PBE0-D3(BJ)/SMD//B3LYP-D4 gives the aqueous cleavage of the Ga-N bond of [Ga(OH)3-NH2]⁻ (a cluster model of GaN in an alkali) by F⁻ (3 extra explicit H2O, [etchant] = 1 M, incoming ligand coordinates to the metal first) (remark: this method missed its lab check; continuum solvation is poor at so high a charge; includes the metal's uptake of water; the metal may hold too few waters) a Gibbs free energy change at 25 °C from the separated reactants to transition state 1 (Ga-F bond-forming step) of 52.6 kJ mol⁻¹.